With DFT-PBEsol, we obtain for H at a vacancy of Ru near Ru on Al's site in RuAl [Pm-3m] (remark: not checked against measurements; it's magnetic in only some functionals) a formation energy above that of the most favorable H site, at the Ru-rich extreme where the formation energy of a native defect falls to zero of 1.43 eV, a formation energy above that of the most favorable H site, at the Al-rich extreme where the formation energy of a native defect falls to zero of 2.57 eV and a ΔEf relative to the most stable H site (midpoint chemical potentials) of 2.00 eV.